Simulation summary

Tl2Cd3C4N8 (C2/m) / r2SCAN / electronic permittivity by r2SCAN 4.99
NbKSe2 (P6_3/mmc) / r2SCAN / electronic permittivity by r2SCAN 10.64